Calculated properties

| formula | case | functional | remark | result |
|---|---|---|---|---|
| WOCl4 on the Si-terminated tetragonal WSi2(112) surface at an initial I coverage of 5.6 atoms/nm² | 1.24 nm² cell | RPBE//rev-vdW-DF2 | the same calculation in rev-vdW-DF2 missed its lab check on clean surfaces; the surface itself rearranges; the layer rearranges into a higher form than its reference, and a lower one may exist; an adsorbed state may be short-lived; the layer has a lower arrangement that the search missed; may include a further rebuilding of the surface; the clean surface was searched harder than the layer; it binds differently on the clean surface | weakening of adsorption relative to the clean surface (positive if weaker) 2.08 eV |
| gaseous SnCl2(OMe) | name: dichloro(methoxo)tin | G0W0@ωB97X-D3(BJ)//ωB97X-D3(BJ) | not checked against measurements | IE of occupied level 13, numbered from the top with degenerate levels merged 15.0 eV; IE of occupied level 14, numbered from the top with degenerate levels merged 15.6 eV; IE of occupied level 15, numbered from the top with degenerate levels merged 15.8 eV; IE of occupied level 16, numbered from the top with degenerate levels merged 17.0 eV; IE of occupied level 17, numbered from the top with degenerate levels merged 17.3 eV; IE of occupied level 18, numbered from the top with degenerate levels merged 22.4 eV |
| amorphous phase of In-Ga-Zn-O with 3:2:1 cation stoichiometry | Ga atom (neighbours O at 1.87, 1.89, 1.92, 1.94 and 2.02 Å; nearest metal Ga at 3.05 Å; 2.59 Å from the defect) at interstitial H (charge +1; as a hydroxyl; nearest metals Ga at 2.4 Å, Ga at 2.6 Å, Ga at 2.6 Å, In at 2.6 Å and In at 2.9 Å) | r2SCAN ΔSCF | not checked against measurements; a learned potential made the glass; without the cell's charged background, about 0.2 eV higher per unit of positive charge | Ga 2p core-level binding energy shift relative to the Ga average in the defect-free film 0.33 eV |
| Cr adatom on bare InAs(110) | - | r2SCAN+rVV10 | this method missed its lab check on metal adatoms; one such structure, met by chance | E_ads relative to the isolated atom, incorporated or surface-restructured configuration -2.367 eV |
| amorphous SiO2 with a surface OH density of 4.1 nm⁻² | band of the O-H stretch of OH bonded to Si (2 modes per cell) at the reacting site before the step O-H* + O-Ru(C5H5)* → (O)2Ru* + CpH (earlier: RuCp2 binds at O-H and loses Cp as CpH), 1.5 nm² cell | DFT-PBEsol | one small patch, and a learned potential made the glass | average length of the stretching bonds 0.971 Å |
| extra Ge atom in methyl-doped organosilicate glass (SiCOH) at one CH3 to three Si | charge +2, Fermi level at mid-gap, mean over cells' lowest sites | DFT (r2SCAN) | not checked against measurements; the glass is a bond-switching model | E_sol vs. bulk Ge 4.61 eV; incorporation energy relative to an isolated Ge atom 0.73 eV |
| aluminium nitride | Ge_Al–Hf_Al, charge +1, spin 1/2, about C1 symmetry, nucleus: Ge with 4 N at 1.91 to 1.94 Å, part of the defect and with the most spin | PBEsol on HSE06 geometries | this charge is never the stable one | nuclear quadrupole coupling constant CQ of ⁷³Ge 16.0 MHz; ∫(ρ↑ − ρ↓) dV over the atom's Voronoi cell 0.213 electrons |
| reaction Ru(cymene)(chd)* → Ru(chd)* + cymene* on Ru(10-15) precovered with 11.8 H per nm² | 1.69 nm² cell, chd: 1,3-cyclohexadiene, cymene: p-cymene | RPBE//rev-vdW-DF2 | an adsorbate's ring lies on the surface, and has nearly left its metal; an adsorbed state may be short-lived; it may split as it lands; the barrier may be far too high, as the path may not begin at the reactant's lowest pose; the barrier may be far too high, as the top wasn't joined to the reactant; no saddle, as the path falls straight to the products; the reactant is unbound in this method, so this means little | Ea along the proposed path (from the adsorbed reactant) 0.13 eV |
| CoCl2* → CoCl* + Cl* elementary reaction on Si-terminated CoSi2 ((111) facet) with an Cl precoverage of 9.0 per nm² | 1.12 nm² cell | harmonic transition-state theory on RPBE//rev-vdW-DF2 | the saddle has no imaginary mode on a rigid slab; the surface itself rearranges; the layer rearranges into a higher form than its reference, and a lower one may exist; may include a further rebuilding of the surface; any barrier to entering the layer is left out; the saddle is mainly another motion than the bond's breaking | log10(reaction probability per collision from the gas) at 300 °C, site blocking by the layer ignored -22.2 |
| α-beryllium monoxide | vacancy-assisted diffusion of substitutional Li on Be sites, path: the lowest for long-range travel within one plane, charge -3 | DFT-PBEsol | the pair may not be bound; not checked against measurements | migration barrier Em 1.58 eV |
| (2×1) O overlayer of 0.5 ML coverage on Mo(110), O in threefold hollows | one impact of a neutral 15 eV Ar atom, incident along the normal, aimed at a point 0.1 Å from the middle of the widest gap between the top atoms, on a line that passes 1.57 Å from Mo 0.1 Å below the top and 1.60 Å from Mo 0.1 Å below the top, slab at 0 K | r2SCAN molecular dynamics | one trajectory, not a mean | kinetic energy of the atoms remaining in or on the target in the last MD frame (201 fs) 6.89 eV; rise in the system's potential energy when the run ends at 201 fs 3.86 eV; energy extracted by the damping forces emulating the rest of the solid over the whole 201 fs run 0.77 eV |
| amorphous In-Ga-Zn oxide (In:Ga:Zn = 5:1:6) | O atom (bonded to 3 In and 1 Zn; 3.13 Å from the defect) at an O vacancy holding two H (charge +2; as one H on metal and a hydroxyl; the missing O was bonded to 2 In and 1 Ga; nearest metals Ga at 1.8 Å, In at 2.3 Å, In at 2.4 Å, Zn at 3.4 Å and Zn at 3.7 Å) | DFT (r2SCAN) | not checked against measurements; a learned potential made the glass; without the cell's charged background, about 0.2 eV higher per unit of positive charge; with the core hole its sign may differ | initial-state O 1s core-level binding energy shift relative to the O average in the defect-free film -0.27 eV; O 1s binding energy shift without final-state effects, relative to the same atom in the absence of the defect 0.06 eV |
| bilayer of MoSiGeN4 (N-Ge-N-Mo-N-Si-N from the bottom) on WSi2N4 midway between AbBcBbA BaAcAaB and AbBcBbA CbBaBbC stacking | sites lettered from the bottom, anions in capitals, strained to a common lattice | HSE06-D3(BJ) on r2SCAN+rVV10 geometries | not checked against measurements | electrostatic potential offset between vacuum plateaus (top minus bottom) 596.5 mV |
| gaseous ReBr5 | name: rhenium pentabromide | G0W0@ωB97X-D3(BJ)//ωB97X-D3(BJ) | not checked against measurements | IE of occupied level 13, numbered from the top with degenerate levels merged 13.9 eV; IE of occupied level 14, numbered from the top with degenerate levels merged 14.4 eV; IE of occupied level 15, numbered from the top with degenerate levels merged 23.5 eV; IE of occupied level 16, numbered from the top with degenerate levels merged 23.8 eV; IE of occupied level 17, numbered from the top with degenerate levels merged 24.7 eV; IE of occupied level 18, numbered from the top with degenerate levels merged 25.1 eV |
| rearranged amorphous InGaZnO4 with OH | recoil ejection of In from the surface, kick along the outward normal to the In atom, which has 6 In-O bonds to the surface and lies 2.19 Å below the highest atom, 1.16 nm² cell at 0 K | HSE06 on r2SCAN geometries | not checked against measurements; a learned potential made the glass | energy cost of removing a neutral indium atom with all atomic positions fixed 12.78 eV |
| clean Ge(100)-p(2×2) with buckled dimers | band of the Ge-Cl stretch of Cl bonded to Ge (one mode per cell) at the reacting site after the step MoO2Cl2 → MoO2Cl* + Cl*, 1.3 nm² cell | r2SCAN+rVV10 | the product may have lower forms | harmonic wavenumber 376 cm⁻¹ |